PET-MAD-S 1.6 (machine-learned potential) run on WHfN₂ in P6̄m2 finished: heat of formation = -1.0 eV atom⁻¹
MACE-MPA-0 (machine-learned potential) run on GaAlCO in P3m1, 3/3 superlattice finished: heat of formation = -0.9 eV atom⁻¹
DFT-LDA run on Pt₂PdFe in P4/mmm (remark: doubtful: it includes the strain energy of another functional's geometry) finished: heat of formation = -0.1 eV atom⁻¹
r2SCAN meta-GGA run on Pb₂CGe in R3m (remark: doubtful: it includes the strain energy of another functional's geometry) finished: heat of formation = 1.0 eV atom⁻¹
PET-OMat-S+D3(BJ) (machine-learned potential) run on ordered MoSTe₀.₅Se₀.₅ in R3m, 1/1 superlattice finished: heat of formation = -0.7 eV atom⁻¹
DFT (PBE) run on Pb2Sn2SeSTe2 in Pm, 1 + 1 superlattice finished: heat of formation = -0.4 eV atom⁻¹
DFT (PBE) run on ordered Pb₂CSn₀.₅Ge₀.₅ in P3m1, 1/1 superlattice finished: heat of formation = 0.9 eV atom⁻¹
PBEsol+D3(BJ) run on ordered Cd₀.₅Zn₀.₅Se₀.₅S₀.₅ in R3m (remark: doubtful: it includes the strain energy of another functional's geometry) finished: heat of formation = -0.6 eV atom⁻¹
DFT (PBEsol) run on 2H delafossite silver cobalt oxide finished: heat of formation = -0.8 eV atom⁻¹
DFT (PBE) run on NbTaC in P3m1 finished: heat of formation = -0.6 eV atom⁻¹
DFT-LDA run on SnCo₂V in Fm3̄m (remark: doubtful: it includes the strain energy of another functional's geometry) finished: heat of formation = -0.1 eV atom⁻¹
MACE-MPA-0 (machine-learned potential) run on ordered LaAl₀.₅Ga₀.₅O₃ in P4/mmm, 2/2 superlattice finished: heat of formation = -3.1 eV atom⁻¹
SCAN run on ordered Sn₀.₅Si₀.₅O₂ in P4̄2₁m (remark: doubtful: it includes the strain energy of another functional's geometry) finished: heat of formation = -2.3 eV atom⁻¹
RPBE+D3 run on ordered CuIn₀.₅Ga₀.₅O₂ in P6̄m2, 2/2 superlattice (remark: doubtful: it includes the strain energy of another functional's geometry) finished: heat of formation = -1.1 eV atom⁻¹
PET-OMat-S (machine-learned potential) run on TaWN in R3m, 1 + 1 superlattice finished: heat of formation = -0.4 eV atom⁻¹
r2SCAN meta-GGA run on CuAgPdSn in Pm, 1 + 1 superlattice (remark: doubtful: it includes the strain energy of another functional's geometry) finished: heat of formation = -0.2 eV atom⁻¹
PBE+D4 run on Hg2Zn2TeSSe2 in R3m, 1 + 1 superlattice (remark: doubtful: it includes the strain energy of another functional's geometry) finished: heat of formation = -0.3 eV atom⁻¹
r²SCAN+rVV10 run on BiSbSeTe₂, nanosheet (remark: doubtful: it includes the strain energy of another functional's geometry) finished: heat of formation = -0.2 eV atom⁻¹
DFT (PBE) run on YAgTe₂ in I4̄2d finished: heat of formation = -0.7 eV atom⁻¹
rVV10 run on ordered TaNbCTe₀.₅S₀.₅ in Pmm2, 1/1 superlattice (remark: doubtful: it includes the strain energy of another functional's geometry) finished: heat of formation = -0.3 eV atom⁻¹
PW91 run on WS₂ (tungsten disulphide), nanosheet (remark: doubtful: it includes the strain energy of another functional's geometry) finished: heat of formation = -0.8 eV atom⁻¹
DFT (PBE) run on AgAuNb₂Sc₂ in Cm finished: heat of formation = -0.1 eV atom⁻¹
DFT-LDA run on TlKTeCl₆ in R3̄m, 2/2 superlattice finished: heat of formation = -1.2 eV atom⁻¹
DFT (PBE) run on ordered Al₀.₅Ga₀.₅P₀.₂₅As₀.₅Sb₀.₂₅ in Cm, 2/2 superlattice finished: heat of formation = -0.3 eV atom⁻¹
rSCAN run on Ga6P5As in Cm (remark: doubtful: it includes the strain energy of another functional's geometry) finished: heat of formation = -0.5 eV atom⁻¹
DFT-LDA run on ordered In₀.₅Ga₀.₅S, nanosheet (remark: doubtful: it includes the strain energy of another functional's geometry) finished: heat of formation = -0.6 eV atom⁻¹
DFT (PBEsol) run on Ta₃AsP₂ in Imm2 (remark: doubtful: it includes the strain energy of another functional's geometry) finished: heat of formation = -0.9 eV atom⁻¹
r²SCAN+D3(BJ) run on ordered Cs₀.₅Rb₀.₅CuS₂ in Amm2, 3/3 superlattice (remark: doubtful: it includes the strain energy of another functional's geometry) finished: heat of formation = -0.7 eV atom⁻¹
BLYP run on ordered Cd₀.₅Mg₀.₂₅Zn₀.₂₅O in P4̄m2, 2/2 superlattice (remark: doubtful: it includes the strain energy of another functional's geometry) finished: heat of formation = -1.6 eV atom⁻¹
DFT-LDA run on SnGeSTe in P4mm (remark: doubtful: it includes the strain energy of another functional's geometry) finished: heat of formation = -0.3 eV atom⁻¹
MACE-MPA-0 (machine-learned potential) run on smithsonite (ZnCO3) in R-3c finished: heat of formation = -1.6 eV atom⁻¹ [expt.: formation enthalpy = -813 kJ/mol (298 K)]
DFT (PBEsol) run on CoFeB₂ in Amm2 finished: heat of formation = -0.4 eV atom⁻¹